Calculated properties

crystal; case; method; remark; segregation energy from its most stable form, off the lattice sites beside an empty Co site, in bulk CoSi2 (negative if bound) [eV]
tungsten substituting for cobalt at the coincidence interface between Si-terminated CoSi2(111) and β-Si3N4(0001); most open Co site substituted (one solute per 0.49 nm²), 4:1 commensurate cells, misorientation 0°, Si3N4 strains -1.2% and -1.2%; DFT (r2SCAN); "not checked against measurements; an idealized interface, with no sites tried inside the Si3N4; depends on the coverage, as the cell is narrow"; -1.18